Computed values

Calculations on dissociation of adsorbed Mo(CH2CCH2) into Mo* and CH2CCH2* on Mo(321) with harmonic transition-state theory on rev-vdW-DF2 (remark: this method missed its lab check on barriers) yield a log10 of the forward rate constant in s⁻¹ (200 °C) of 2.9, a log10 of the forward rate constant in s⁻¹ (300 °C) of 4.6, a log10 of the forward rate constant in s⁻¹ (400 °C) of 5.8 and a log10 of the backward rate constant in s⁻¹ (300 °C, per site at unit coverages) of 4.5.
Calculations on a C atom (bonded to O and 2 C, and to Si of the surface) of intact adsorbed acetone on clean NiSi(010) (Pnma setting, b the shortest axis) (θ = 0.89 nm⁻²) with r2SCAN on r2SCAN+rVV10 geometries (remark: the thin slab distorts; the surface is metastable, as it has a lower form) yield a Bader charge of C (ground state) of -0.07 e, a Bader charge of C (with the core hole, counting its charge) of -0.77 e and an adsorbate's gain of Bader electrons with the core hole (which overstates the charge transfer) of 0.50.
Calculations on a Ga atom (bonded to 4 O; 3.58 Å from the defect) at interstitial H (charge -1; as a hydroxyl; nearest metals Zn at 2.3 Å, Zn at 2.3 Å, Zn at 2.5 Å, In at 2.7 Å and In at 3.1 Å) in amorphous In-Ga-Zn oxide (In:Ga:Zn = 4:2:3) with r2SCAN (remark: such values missed their lab check; a learned potential made the glass; it may ionize in a larger cell; metals trap two of the electrons, and in HSE06 such forms are almost never as stable as charge +1; the sign means little, as η is near 1) yield a quadrupole coupling C_Q of ⁷¹Ga of 15.4 MHz and a field-gradient asymmetry η of 0.93.
With r2SCAN on r2SCAN+rVV10 geometries, we obtain for a C atom (in CH3; bonded to 3 H, and to Si of the surface) of reacted GaMe3 (split into C2H6Ga (on Si) and CH3 (on Si)) on hydrogen-passivated Si(100)-2×1 surface with a single H on every dimer atom (θ = 0.85 nm⁻²) (remark: other products may be lower) a Bader charge of C (ground state) of -0.73 e, a Bader charge of C (with the core hole, counting its charge) of -1.41 e and an adsorbate's gain of Bader electrons with the core hole (which overstates the charge transfer) of 0.30.
With HSE06, we obtain for boron on the nitrogen site in ordered Sc0.125Al0.875N in Cm, no. 8 (chemically ordered alloy, 2a site, 4 Al neighbors, mean bond length 1.94 Å, elemental reservoirs) (remark: not checked against measurements) a formation energy with Fermi level at valence band top (charge -2) of 12.50 eV.
With B2GP-PLYP-D3(BJ)//ωB97X-D3(BJ), we obtain for the gas-phase dissociative electron attachment e⁻ + Zn(EtCp)2 → Zn(EtCp) + EtCp⁻ (remark: not checked against measurements) a thermochemical threshold energy at 0 K of 0.88 eV.
With rev-vdW-DF2, we obtain for SiClF3 adsorbate on PtSi(011) with Si termination, indexed with axes b < a < c (remark: this method missed its lab check on binding energies) a harmonic free energy of adsorption at 10 Pa (200 °C) of 0.89 eV, a harmonic free energy of adsorption at 10 Pa (300 °C) of 1.12 eV and a harmonic free energy of adsorption at 10 Pa (400 °C) of 1.34 eV.
Calculations on BaAl2 in Fd-3m (r2SCAN structure) with r2SCAN yield a mean Fermi velocity of 7.28 ×10⁵ m/s.
With LDA, we obtain for the polar Pca2₁ phase of Hf0.5Zr0.5O2 with 6.25 cat.% Y and compensating vacancies on 1.56% of O sites ((111)-oriented film, ε = +1% (biaxial), one Hf15Zr15Y2O63 special quasirandom structure, monodomain, x1 along the long cell axis, x3 along P referenced to fluorite) (remark: not checked against measurements) an elastic constant C11 of 371 GPa, an elastic constant C22 of 385 GPa, an elastic constant C33 of 378 GPa, an elastic constant C23 of 129 GPa, an elastic constant C13 of 120 GPa and an elastic constant C12 of 150 GPa.
With ωB97M-V/SMD//B3LYP-D4 with no outer waters, we obtain for [Pd(NH3)3(H2O)]²⁺(aq) (square-planar coordination, spin singlet) an intrinsic atomic orbital charge on Pd of 0.92 e, a mean intrinsic atomic orbital charge per ammonia ligand of 0.30 e, an intrinsic atomic orbital charge on the water ligand of 0.18 e and an intrinsic atomic orbital charge on the most positive H of 0.447 e.
Calculations on H atom transfer from adsorbed SiHI to the Si-terminated (112) surface of tetragonal WSi2, leaving SiI* with r2SCAN+rVV10//rev-vdW-DF2 (remark: not checked against measurements) yield a reaction energy (each species adsorbed separately) of -0.23 eV.
Calculations on the gas-phase reaction Ta(NtBu)(NEtMe)3 + NH3 → Ta(NtBu)(NH2)(NEtMe)2 + HNEtMe with transition-state theory on ωB97M(2)//PBE0-D3(BJ) (remark: not checked against measurements; the barrier from the reactants' complex may be much higher) yield a log10 of the rate per molecule in s⁻¹ under 100 Pa of the co-reactant (200 °C) of -1.8, a log10 of the rate per molecule in s⁻¹ under 100 Pa of the co-reactant (300 °C) of -1.2 and a log10 of the rate per molecule in s⁻¹ under 100 Pa of the co-reactant (400 °C) of -0.7.